{"formula": "La₃Co₂Si₂N₃", "sg": "No. 139", "xc": "r2SCAN", "volume [Å³/atom]": 15.8}
{"formula": "SrMg2Ti2O7", "sg": "Imm2", "case": "neutral O vacancy (next to 1 Mg and 2 Ti), 24-atom cell, from the pure elements", "xc": "PBEsol", "formation energy [eV]": 5.64}
{"formula": "In4GeS3", "sg": "Pmmn", "case": "(100) surface, 11.1 Å film", "xc": "r²SCAN+SOC", "remark": "doubtful: it includes the strain energy of another functional's geometry", "surface energy [J/m2]": 0.30}
{"formula": "MgCuP(001) slab", "sg": "No. 129", "case": "6.1 Å slab", "xc": "LDA", "ionization energy [eV]": 3.39}
{"formula": "YGaGe(112̄0) slab", "sg": "No. 156", "case": "8.2 Å slab", "xc": "r²SCAN+D3(BJ)-ATM", "density of states within about 0.2 eV of the Fermi level [states/eV per atom]": 0.400}
{"formula": "Pd₂Ni", "sg": "No. 71", "xc": "WC", "density of states within about 0.2 eV of the Fermi level [states/eV per atom]": 1.605, "mean Fermi velocity [10⁵ m/s]": 2.536, "spin polarisation near the Fermi level [%]": -76.99, "largest spin moment on one atom [μB]": 0.902}
{"formula": "RbCl2F", "sg": "P4/mmm", "case": "(110) surface, 16.8 Å film", "xc": "r2SCAN", "electron affinity [eV]": 3.72}
{"formula": "BaAl₄O₇", "sg": "No. 15", "case": "zinc-for-aluminum substitution (site 2 of 2), 1 out of 8", "xc": "LDA+U", "net spin moment of the cell [μB]": 1, "largest spin moment on one atom [μB]": 0.186}
{"formula": "MnTa₂F₁₂", "case": "isolated sheet", "xc": "PBEsol", "electron affinity [eV]": 4.28}
{"formula": "Cs₂SnCl₃Br(100) slab", "sg": "No. 107", "case": "5.5 Å slab", "xc": "HSE06", "electron affinity [eV]": 1.67}
{"formula": "Nb₂WMo₆", "sg": "No. 12", "xc": "PET-OMAD-S (machine-learned potential)", "remark": "without LO-TO splitting", "highest zone-center phonon frequency [cm-1]": 252}
{"formula": "SrMgAu2Ga2", "sg": "P-3m1", "xc": "PET-OMat-S (machine-learned potential)", "shear modulus (Hill average) [GPa]": 26.02, "Young's modulus (Hill average) [GPa]": 67.67, "elastic constant C11 [GPa]": 121.8, "elastic constant C12 [GPa]": 63.37, "elastic constant C13 [GPa]": 28.19, "elastic constant C33 [GPa]": 65.73}
{"formula": "ThCr2Si2-type SrCo₂Si₂", "case": "neutral antisite silicon on the cobalt sublattice, 25-atom simulation cell", "xc": "HSE12s", "density of states within about 0.4 eV of the Fermi level [states/eV per atom]": 0.247}
{"formula": "NbAu₄", "sg": "No. 139", "xc": "PBEsol", "remark": "without LO-TO splitting", "highest zone-center phonon frequency [cm-1]": 208}
{"formula": "TiRhPtAu(100) slab", "sg": "No. 119", "case": "11.9 Å slab", "xc": "r2SCAN", "work function [eV]": 4.57}
{"formula": "AuBe5-type UPt₅", "xc": "HSE06", "net magnetic moment [μB/atom]": 0.29}
{"formula": "InAl3P3As", "sg": "Cm", "case": "neutral As vacancy, 48-atom cell", "xc": "r2SCAN", "mean outward shift of the defect site's first shell of neighbours [Å]": -0.203, "largest shift of a host atom [Å]": 0.302}
{"formula": "MgPd₃In₃", "sg": "No. 166", "xc": "r2SCAN", "lattice constant a [Å]": 9.114, "lattice constant c [Å]": 5.553}
{"formula": "Pd₃AuSn₂Sb₆", "sg": "No. 148", "case": "cadmium-for-palladium substitution, 1 out of 6", "xc": "BLYP", "density of states within about 0.4 eV of the Fermi level [states/eV per atom]": 0.472}
{"formula": "BaScSn", "sg": "P4/nmm", "case": "(100) surface, 12.4 Å film", "xc": "r2SCAN", "density of states within about 0.2 eV of the Fermi level [states/eV per atom]": 1.273}
{"formula": "ZrTiGe2O8", "sg": "Cmm2", "case": "(010) surface, 9.8 Å film", "xc": "rigid-ion Morse (force field)", "surface energy [J/m2]": 1.92}
{"formula": "BaMg2MnSe4", "sg": "P21/m", "case": "neutral Mn vacancy, 32-atom cell, from the pure elements", "xc": "HSE06", "remark": "doubtful: it includes the strain energy of another functional's geometry", "formation energy [eV]": 3.41}
{"formula": "TiPd₄Ni₃Ge₄(001) slab", "sg": "No. 111", "case": "12.8 Å slab", "xc": "HSE06", "density of states within about 0.2 eV of the Fermi level [states/eV per atom]": 0.364, "spin polarisation near the Fermi level [%]": -4.96, "largest spin moment on one atom [μB]": 0.846}
{"formula": "Co₄PdNi(110) slab", "sg": "No. 38", "case": "6.4 Å slab", "xc": "PBEsol", "work function [eV]": 4.76}
{"formula": "Rb2LiDyBr6", "sg": "P4/mmm", "xc": "HSE06", "largest spin moment on one atom [μB]": 4.978}
{"formula": "Hf5Nb3CN7", "sg": "Pm", "xc": "PBEsol", "density of states within about 0.4 eV of the Fermi level [states/eV per atom]": 0.377}
{"formula": "CoNi₂Cu₂", "sg": "No. 164", "case": "manganese-for-cobalt substitution, 1 out of 7", "xc": "HSE06", "remark": "doubtful: the cells may be in different spin or electronic states, so their differences needn't come from the stated change", "density of states within about 0.4 eV of the Fermi level [states/eV per atom]": 0.288, "spin polarisation near the Fermi level [%]": -17.59, "net spin moment of the cell [μB]": 29.02, "largest spin moment on one atom [μB]": 4.026}
{"formula": "NbRh", "case": "film with its surfaces parallel to the (001) planes, approximately 11 Å thick", "xc": "BLYP", "work function [eV]": 3.98}
{"formula": "CsNiAs", "sg": "No. 2", "xc": "PBEsol", "volume [Å³/atom]": 28.9}
{"formula": "YIr2GaSi", "sg": "P4/nmm", "case": "(100) surface, 8.1 Å film", "xc": "HSE06", "calculated band gap [eV]": 0.00}
{"formula": "gallium nitride", "case": "film with its surfaces parallel to the (110) planes, about 8 Å thick, with scandium in place of the outermost gallium", "xc": "PBEsol", "mean distance to the nearest neighbour [Å]": 2.068, "height between the outermost atoms [Å]": 6.023, "distance from a replaced site to the nearest atom of the rest of the film [Å]": 2.070}
{"formula": "rubidium hexafluorozirconate", "sg": "No. 164", "case": "chlorine-for-fluorine substitution, 1 out of 18", "xc": "HISS", "calculated widest gap near the Fermi level [eV]": 8.167, "calculated gap between filled and empty levels [eV]": 8.167}